{"formula": "Ir2Ni", "sg": "#63", "xc": "AM05", "theoretical Eg [eV]": 0.00}
{"formula": "Cu4PdSr", "sg": "#187", "case": "biaxially strained by +0.75% in the (0001) plane", "xc": "BLYP", "theoretical Eg [eV]": 0.00}
{"formula": "CuInMn2S4", "sg": "#121", "case": "keeping the CuMn2InSe4 lattice", "xc": "HSE06", "theoretical Eg [eV]": 2.03}
{"formula": "Cd3MgS2Se2", "sg": "#65", "case": "+1% [010] uniaxial strain", "xc": "LDA (VWN)", "theoretical Eg [eV]": 0.00}
{"formula": "Au3CuSc4", "sg": "#123", "case": "biaxially strained by +1.5% in the (001) plane", "xc": "PBEsol", "theoretical Eg [eV]": 0.00}
{"formula": "Pd2AuCuSn4", "sg": "P-3m1", "case": "on the lattice of Co2AuCuSn4", "xc": "HSE06", "theoretical Eg [eV]": 0.00}
{"formula": "Co2Si2Zr", "sg": "#139", "case": "-3% [100] uniaxial strain", "xc": "HSE12s", "theoretical Eg [eV]": 0.00}
{"formula": "Bi6O8S", "sg": "R-3", "xc": "HSE06", "theoretical Eg [eV]": 2.77}